DFT results

Calculations on an O atom (neighbours Zn at 1.91 Å (which has 4 O), Zn at 2.06 Å (5 O), In at 2.15 Å (5 O), In at 2.35 Å (6 O); 1.79 Å from the defect) at an O vacancy (charge +2; the missing O was bonded to 1 In, 1 Ga and 1 Zn; nearest metals In at 2.1 Å, Ga at 2.3 Å, Zn at 2.4 Å, In at 3.0 Å and In at 3.4 Å) in InGaZnO4 in the amorphous phase with r²SCAN with a full core hole (remark: such values missed their lab check; a learned potential made the glass) yield an O K-edge absorption onset shift relative to the same atom without the defect of -0.21 eV and an E_centroid(with defect) − E_centroid(without defect) for the same atom's O K-edge absorption of -0.20 eV.